Calculated properties

trigonal Ga₃PAs₂ in P3m1, no. 156, +1% uniaxial strain along [0001] by DFT (PBEsol) -> energy relative to the unstrained cell 0.807 meV/atom, uniaxial stress, positive in tension 1.397 GPa
orthorhombic CuGaSeTe in I2₁2₁2₁, no. 24, +2.4% biaxial strain in the (100) plane by DFT-LDA -> energy relative to the unstrained cell 6.670 meV/atom, mean in-plane stress, positive in tension 1.836 GPa
trigonal Ta₅V in P3̄m1, no. 164 by SevenNet-0 (machine-learned potential) -> energy of formation 0.0 eV/atom
MgCa2F6 in P-31m by PET-OMat-S (machine-learned potential) -> volume 14 Å³/atom
cubic Cs₂SiH₆ in Fm3̄m, no. 225 by r2SCAN meta-GGA -> static permittivity 6
orthorhombic Rb₃ClI₂ in Immm, no. 71 by r2SCAN+D3(BJ)-ATM -> volume 45 Å³/atom
tetragonal ZnAl₂SiP₄ in I4̄2m, no. 121 by HSE06 hybrid DFT -> volume 20 Å³/atom
tetragonal AuCu₅Al₂ in I4/mmm, no. 139 by optPBE-vdW -> energy of formation -0.2 eV/atom
Hf3Te in Pm-3m by optB88-vdW (remark: doubtful: it includes the strain energy of another functional's geometry) -> energy of formation 0.0 eV/atom
CsO3 in P21 by DFT (PBEsol) (remark: doubtful: it relaxed to a cell whose proportions differ from the given one's by over 8%; without LO-TO splitting) -> top optical phonon 1063 cm-1
cubic In₂MnHgF₆ in Fm3̄m, no. 225 by PBEsol+U (remark: doubtful) -> volume 17 Å³/atom
rhombohedral Ba₂Cd₃Ge in R3̄m, no. 166 by PET-MAD-S 1.6 (machine-learned potential) -> lowest optical phonon at the zone centre (negative if imaginary) 28.10 cm⁻¹
orthorhombic BaCuZn₂Ga in Imm2, no. 44, on the lattice of BaAgZn2Ga by HSE06 hybrid DFT -> density of states within about 0.2 eV of the Fermi level 0.374 states/eV per atom
tetragonal TaMo₈ in I4/mmm, no. 139 by DFT (PBEsol) -> density of states within about 0.2 eV of the Fermi level 0.519 states/eV per atom
CsRbSbF5 in Amm2 by HSE06 hybrid DFT -> computed band gap 6.1 eV
rhombohedral Ga₂Al₅P₄Sb₃ in R3m, no. 160 by HISS -> computed smallest direct gap 0.805 eV
cubic CaMgGa₂ in Fm3̄m, no. 225 by DFT (PBEsol) -> lowest optical phonon at the zone centre (negative if imaginary) 98.06 cm⁻¹
tetragonal Zn₃WN₄ in I4̄2m, no. 121 by PET-MAD-S 1.6 (machine-learned potential) (remark: without LO-TO splitting) -> top optical phonon 852 cm-1
rhombohedral NaBi₂TaO₆ in R3, no. 146 by mBEEF -> hole mass (harmonic mean over directions) 2.929 m_e
monoclinic Ca₂MgN₂ in C2/m, no. 12, -0.5% biaxial strain in the (001) plane by DFT-LDA (remark: doubtful: the gap is so narrow that the bands may be crossed or inverted) -> computed smallest direct gap 0.224 eV
PtSeTe in C2/m, +1.5% shear strain between [010] and [001] by r2SCAN+D3(BJ) -> lowest optical phonon at the zone centre (negative if imaginary) 76.29 cm⁻¹
cubic mercury peroxide in Pa3̄, no. 205 by r2SCAN meta-GGA (remark: without LO-TO splitting) -> top optical phonon 809 cm-1
InGa3As3Sb in P3m1 by r2SCAN meta-GGA -> lowest optical phonon at the zone centre (negative if imaginary) 41.24 cm⁻¹
hexagonal HfAgSn in P6₃mc, no. 186 by r2SCAN meta-GGA -> energy of formation -0.1 eV/atom
tetragonal LaRh₂PtB in P4/mmm, no. 123 by PET-OMat-S (machine-learned potential) (remark: without LO-TO splitting) -> top optical phonon 535 cm-1
MgCdSeS in P1 by r2SCAN+D3(BJ) -> mean electron mass 0.19 m_e
tetragonal Fe₂RuIn₃ in P4/mmm, no. 123 by r2SCAN meta-GGA (remark: doubtful) -> elastic constant C11 144.8 GPa, elastic constant C12 109.2 GPa, elastic constant C13 91.38 GPa, elastic constant C33 182.7 GPa, elastic constant C44 -44.29 GPa
orthorhombic CsK₂Br₃ in Immm, no. 71, at 4 GPa by r2SCAN meta-GGA -> lattice constant a 4.447 Å, lattice constant b 6.524 Å, lattice constant c 13.99 Å, density 3.689 g/cm³, mean distance to the nearest neighbour 3.134 Å, shortest distance from Br to its first shell of neighbours 3.092 Å
L12 NiPt3 in Pm-3m by TM (remark: doubtful) -> spin polarisation near the Fermi level -44.65 %
Eu2Bi3 in Immm by PET-OMat-S (machine-learned potential) -> bulk modulus 37 GPa
orthorhombic PtAl in Pnma, no. 62 by DFT (PBEsol) -> density 12.21 g/cm³, mean distance to the nearest neighbour 2.531 Å, lattice constant a 5.401 Å, lattice constant b 4.131 Å, lattice constant c 5.417 Å, mean distance from Al to its 6 nearest neighbours 2.591 Å; vs experiment: PtAl (P213): density = 12.8 g/cm³ (X-ray)
monoclinic ordered Mg₀.₂₅Zn₀.₅Hg₀.₂₅Te in Pm, no. 6 by PET-OMat-S (machine-learned potential) -> lowest optical phonon at the zone centre (negative if imaginary) 22.22 cm⁻¹